DFT results

crystal; symmetry; system; method; remark; total magnetic moment per atom [μB/atom]
tetragonal intermetallic U2Ir2In; P4/mbm; -; HISS; -; 0.9
hexagonal intermetallic Sc2FeCo3(10-10) surface; P6_3/mmc; 12.6 Å film; DFT (PBEsol); -; 0.7
monoclinic Na2Cu2CrTe4 (sodium copper chromium telluride); C2/m; -; r²SCAN+rVV10; -; 0.3
orthorhombic MnCr2TeO8; Cmmm; -; DFT (PBEsol); not the ground state; 0.6